Computed values

## NaAg2F6 (space group P1)
r²SCAN results
magnetization M: 0.00 μ_B/atom

## rhombohedral TlIrS2 (space group R-3m, No. 166)
r2SCAN+rVV10 results
magnetization M: 0.00 μ_B/atom

## InI2 (space group Pnna)
r2SCAN+rVV10 results
magnetization M: 0.00 μ_B/atom

## rhombohedral lanthanum monoxide (LaO) (space group R-3m, No. 166)
PBE results
magnetization M: 0.00 μ_B/atom

## rhombohedral MnVSe2 (space group R-3m, No. 166)
r²SCAN results
magnetization M: 0.00 μ_B/atom

## tetragonal SrTcRhSi2 (space group P4/nmm, No. 129)
PBEsol results
magnetization M: 0.00 μ_B/atom

## monoclinic ScIn9 (space group C2/m, No. 12)
r²SCAN results
magnetization M: 0.00 μ_B/atom

## Zr2N2S (space group P-3m1)
LDA results
magnetization M: 0.00 μ_B/atom

## Ca2SiS4 (space group Pnma)
r2SCANh results
magnetization M: 0.00 μ_B/atom

## tetragonal CeFeCoP2 (space group I-4m2, No. 119)
r²SCAN results
magnetization M: 0.22 μ_B/atom

## BaCrTeO6 (space group Cc)
r2SCAN+U results
magnetization M: 0.00 μ_B/atom

## rhombohedral Li4NbSe2Cl3 (space group R3m, No. 160)
HSE06+D3 results
magnetization M: 0.00 μ_B/atom

## Si5As3H (space group C2/m)
r2SCAN+rVV10 results
magnetization M: 0.00 μ_B/atom

## ThFe2P2 (space group I4/mmm)
r²SCAN results
magnetization M: 0.00 μ_B/atom

## Hf2NbCo3 (space group P-3m1)
r²SCAN results
magnetization M: 0.67 μ_B/atom

## tetragonal PtInAl (space group P4/nmm, No. 129)
r²SCAN results
magnetization M: 0.00 μ_B/atom

## tetragonal NiMo2O6 (space group P42/mnm, No. 136)
r2SCAN+U results
magnetization M: 0.00 μ_B/atom

## cubic FeRuSb (space group F-43m, No. 216)
PBE results
magnetization M: 1.00 μ_B/atom

## triclinic SbNH3Cl5 (space group P1, No. 1)
optB86b-vdW results
magnetization M: 0.00 μ_B/atom

## trigonal CsCd2Br5 (space group P31m, No. 157)
r²SCAN results
magnetization M: 0.00 μ_B/atom

## monoclinic NiNbSe3 (space group C2/m, No. 12)
r2SCAN+rVV10 results
remark: the magnetic order is undecided
magnetization M: 0.00 μ_B/atom

## CaCoB (space group P4/nmm)
r2SCAN+rVV10 results
magnetization M: 0.00 μ_B/atom

## AlHTe (space group I4122)
r²SCAN results
magnetization M: 0.00 μ_B/atom

## orthorhombic AgIn3Te5 (space group C222, No. 21)
r²SCAN results
magnetization M: 0.00 μ_B/atom

## Ca2Co3O8 (space group P-1)
r2SCAN+U+rVV10 results
remark: the magnetic order is undecided
magnetization M: 0.08 μ_B/atom

## Zn2SiO4-III (space group Pnma)
HSE06 results
magnetization M: 0.00 μ_B/atom

## triclinic Lu2Sc2Hf3O12 (space group P1, No. 1)
PBE results
magnetization M: 0.00 μ_B/atom

## tetragonal Mg2CuAlGe2 (space group P-4m2, No. 115)
PBE results
magnetization M: 0.00 μ_B/atom

## RhOBr (space group Pmmn)
r2SCAN+D4 results
magnetization M: 0.00 μ_B/atom

## monoclinic BiGaO3 (space group Pc, No. 7)
HSE06+D3 results
magnetization M: 0.00 μ_B/atom

## tetragonal SrCoSi (space group P4/nmm, No. 129)
r²SCAN results
magnetization M: 0.00 μ_B/atom

## K3NaCr2O8 (space group P-3m1)
r²SCAN results
magnetization M: 0.00 μ_B/atom